Calculated properties

## CdZn3O4 (Pm)
r2SCAN meta-GGA results
average electron effective mass: 0.14 mₑ

## In2Ga3P5 (Cm), (010) surface, 4.0 Å film
r2SCAN meta-GGA results
valence band maximum below the vacuum level: 5.74 eV

## AuZnGa (P-62m)
DFT (PBEsol) results
mean atomic volume: 16.4 Å³ per atom

## EuRh2As2 (I4/mmm)
SevenNet-l3i5 (machine-learned potential) results
mean atomic volume: 19.7 Å³ per atom

## TaMnGe4 (C2/m), (100) facet, 12.4 Å film
DFT (PBEsol) results
calculated bandgap energy: 0.00 eV

## Mn3SnN (R-3m), substitutional P impurity at the N site, 1 in 6
DFT (PBE) results
lattice constant a: 5.590 Å
c: 7.320 Å
mean distance between the dopant and its 6 nearest neighbours: 2.244 Å
relative change in volume per atom: 4.830 %

## 1H-CaAlSi (P-6m2), (11-20) surface, 16.8 Å film
DFT (PBEsol) results
remark: doubtful: it includes the strain energy of another functional's geometry
γ_surf: 1.12 J m-2

## Ge3SnSi2N8 (Pm)
PBEsol+D3 results
formation energy per atom: -0.53 eV atom⁻¹

## NiPdGe2 (Pmn21), (100) surface, 7.0 Å film
DFT (PBEsol) results
γ_surf: 1.49 J m-2

## SnGeSi2O8 (C2), neutral O vacancy (site 3 of 4), 24-atom cell, from the pure elements
DFT (PBEsol) results
energy of formation: 3.96 eV

## As2Se3 (arsenic(III) selenide) (C2/m)
r2SCAN+D3(BJ) results
calculated minimum direct band gap: 0.827 eV
experiment: As2Se3 (phase not stated): smallest direct gap 2.0 eV (single crystal, 300 K, optical absorption)

## MoSi2-type Ti2Zn, (001) facet, 21.4 Å film
DFT-LDA results
remark: doubtful: it includes the strain energy of another functional's geometry
γ_surf: 2.65 J m-2

## Al2GaAs3 (I-4m2), (100) facet, 6.0 Å film
DFT (PBEsol) results
valence band maximum below the vacuum level: 5.27 eV

## InAlO3 (R32)
DFT (PBEsol) results
calculated largest energy gap near the Fermi level: 2.470 eV
calculated HOMO-LUMO energy gap ΔEHL: 2.470 eV

## YNbO4 (yttrium niobate) (P21)
DFT (PBEsol) results
formation energy per atom: -3.17 eV atom⁻¹

## K3As (potassium arsenide) (P63/mmc), substitutional Ca impurity at the K site (11-fold site), 5.56% Ca
DFT (PBEsol) results
lattice constant a: 5.725 Å
c: 10.12 Å
mean distance between the dopant and its 11 nearest neighbours: 3.535 Å
relative change in volume per atom: -0.173 %